amorphous Ga-Zn oxide (Ga:Zn = 5:1), O atom (neighbours Ga at 1.86 Å (which has 3 O), Ga at 1.86 Å (5 O), Ga at 2.00 Å (6 O); 2.69 Å from the defect) at an O vacancy (charge +1; the missing O was bonded to 3 Ga; nearest metals Ga at 1.7 Å, Ga at 1.9 Å, Ga at 2.1 Å, Ga at 2.8 Å and Zn at 3.1 Å) / LAK on r2SCAN geometries (remark: not checked against measurements; a learned potential made the glass; this form is never the stable one in HSE06) / isotropic hyperfine interaction constant of the ¹⁷O nucleus -53.9 MHz / ¹⁷O hyperfine tensor eigenvalue closest to zero -46.9 MHz / principal ¹⁷O hyperfine coupling constant of intermediate magnitude -47.1 MHz / ¹⁷O HFC tensor principal value of greatest magnitude -67.8 MHz